Computed values

When Ge at the Zr position next to Hf at the Zr position in monoclinic ZrO2 [P21/c, #14] (charge -1, spin 1/2, about C1 symmetry, nucleus: Zr with 7 O at 2.04 to 2.28 Å, 3.65 Å from the atom with the most spin) is calculated with DD-PBE0 on HSE06 geometries (remark: this charge is never the stable one; the isotropic part lacks core polarization), the ⁹¹Zr anisotropic hyperfine coupling constant b (A∥ = a + 2b) is -1.46 MHz.